Calculated properties

* trigonal BCs₃I₆ (P3): r2SCAN meta-GGA density ρ 3.94 g/cm³, decomposition energy (negative if stable) 86 meV per atom, atomization energy per atom 2.64 eV/atom
* triclinic HfO₆SnZr (P1̄): r2SCAN+rVV10 density ρ 7.62 g/cm³, decomposition energy (negative if stable) 51 meV per atom, atomization energy per atom 6.85 eV/atom
* tetragonal AuGeV₂ (I4̄m2): r2SCAN meta-GGA density ρ 10.04 g/cm³, decomposition energy (negative if stable) 255 meV per atom, atomization energy per atom 4.23 eV/atom, Fermi-level density of states 0.80 per eV per atom
* trigonal O₃Sr₄ (P3̄m1): r2SCAN meta-GGA density ρ 4.45 g/cm³, decomposition energy (negative if stable) 51 meV per atom, atomization energy per atom 4.74 eV/atom, Fermi-level density of states 0.15 per eV per atom
* monoclinic CuF₄Sc₂Te₂ (C2/m): r2SCAN+rVV10 density ρ 4.47 g/cm³, decomposition energy (negative if stable) 38 meV per atom, atomization energy per atom 5.13 eV/atom, Fermi-level density of states 0.20 per eV per atom
* monoclinic HfMnSn₂ (Cm): r2SCAN meta-GGA density ρ 9.54 g/cm³, decomposition energy (negative if stable) 63 meV per atom, atomization energy per atom 4.19 eV/atom, Fermi-level density of states 0.48 per eV per atom
* orthorhombic Au₃GeKS₄ (P2₁2₁2₁): r2SCAN meta-GGA density ρ 5.91 g/cm³, atomization energy per atom 3.48 eV/atom
* tetragonal Cr₄N₅Zn (I4/m): r2SCAN meta-GGA density ρ 6.32 g/cm³, decomposition energy (negative if stable) 103 meV per atom, atomization energy per atom 4.54 eV/atom, Fermi-level density of states 0.58 per eV per atom
* PbSn2 (C2/m): r2SCAN meta-GGA density ρ 6.55 g/cm³, decomposition energy (negative if stable) 83 meV per atom, atomization energy per atom 3.03 eV/atom, Fermi-level density of states 0.11 per eV per atom
* hexagonal Ni₃Te₅Ti (P6₃/mmc): r2SCAN+rVV10 density ρ 6.79 g/cm³, decomposition energy (negative if stable) 276 meV per atom, atomization energy per atom 3.73 eV/atom, Fermi-level density of states 0.64 per eV per atom
* tetragonal BMn₄Ni₂Pt₂ (P4/mmm): r2SCAN meta-GGA density ρ 10.52 g/cm³, decomposition energy (negative if stable) 207 meV per atom, atomization energy per atom 4.74 eV/atom, Fermi-level density of states 0.41 per eV per atom
* K3SrF5 (P21/m): r2SCAN meta-GGA density ρ 2.98 g/cm³, atomization energy per atom 4.30 eV/atom
* ZnCoSe2 (P-4m2): r2SCAN+rVV10 density ρ 5.41 g/cm³, decomposition energy (negative if stable) 23 meV per atom, atomization energy per atom 3.56 eV/atom
* monoclinic CaNi₃Se₄ (P2₁/c): r2SCAN meta-GGA density ρ 5.86 g/cm³, decomposition energy (negative if stable) 93 meV per atom, atomization energy per atom 4.02 eV/atom, Fermi-level density of states 0.48 per eV per atom
* tetragonal Ir₂MoO₆ (P4₂/mnm): r2SCAN meta-GGA density ρ 9.78 g/cm³, decomposition energy (negative if stable) 62 meV per atom, atomization energy per atom 5.41 eV/atom, Fermi-level density of states 0.19 per eV per atom
* tetragonal FeGaMg (I4/mmm): r2SCAN meta-GGA density ρ 4.89 g/cm³, decomposition energy (negative if stable) 226 meV per atom, atomization energy per atom 2.99 eV/atom, Fermi-level density of states 0.39 per eV per atom
* ScAlTiO5 (P-1): r2SCAN meta-GGA density ρ 4.03 g/cm³, decomposition energy (negative if stable) 23 meV per atom, atomization energy per atom 6.78 eV/atom
* trigonal MoP₅Pt₃ (P3̄): r2SCAN+rVV10 density ρ 9.58 g/cm³, decomposition energy (negative if stable) 296 meV per atom, atomization energy per atom 5.12 eV/atom, Fermi-level density of states 0.15 per eV per atom
* Ba2SnO3 (P21/c): r2SCAN meta-GGA density ρ 5.90 g/cm³, decomposition energy (negative if stable) -7 meV per atom, atomization energy per atom 5.10 eV/atom
* Co3MnSe4 (P4/nmm): r2SCAN+rVV10 density ρ 6.01 g/cm³, decomposition energy (negative if stable) 88 meV per atom, atomization energy per atom 4.03 eV/atom, Fermi-level density of states 0.39 per eV per atom
* monoclinic HfIn₂Mo₄S₁₄Ti₂ (P2₁): r2SCAN meta-GGA density ρ 3.83 g/cm³, decomposition energy (negative if stable) 55 meV per atom, atomization energy per atom 4.78 eV/atom, Fermi-level density of states 0.12 per eV per atom
* triclinic NbOScSe₃ (P1̄): r2SCAN+rVV10 density ρ 5.63 g/cm³, decomposition energy (negative if stable) 65 meV per atom, atomization energy per atom 5.48 eV/atom, Fermi-level density of states 0.26 per eV per atom
* triclinic BCrF₆ (P1̄): r2SCAN+U density ρ 2.84 g/cm³, decomposition energy (negative if stable) 8 meV per atom
* NbV2O6 (Pc): r2SCAN+U density ρ 5.02 g/cm³, decomposition energy (negative if stable) 7 meV per atom